First-principles data

At the r2SCAN+U level, triclinic SrAcFeTaO6 (P1, no. 1) shows a maximum magnetic moment on an individual atom of 3.45 Bohr magnetons, a magnetization of 0.00 T and an energy change from FM to the most stable non-FM ordering of -7 meV per magnetic atom.
According to r²SCAN, triclinic SrW5Ge3 (P-1, no. 2) has a net magnetic moment μ of 0.00 μB per atom.